Computed values

formula; symmetry; method; Si–neighbour distance averaged over the 8 closest atoms [Å]; Ge–neighbour distance averaged over the 8 closest atoms [Å]
Pt4SiGe3; Pm, #6; DFT (PBEsol); 2.640; 2.681
Pd4SiGe3; Pm, #6; DFT (PBEsol); 2.604; 2.646